Within PBEsol, tetragonal SrCu$_2$Te$_2$ (I4/mmm, #139) is found to have a computed smallest direct gap of 0.284 eV.